1. Co₂Ni₄Zr, slab cut parallel to the (101) plane, about 11 Å thick, orientation given in the ordered crystal's axes, with gold in place of the outermost nickel: DFT (r2SCAN) (remark: doubtful: the cell isn't fully relaxed) net magnetic moment 0.62 μB/atom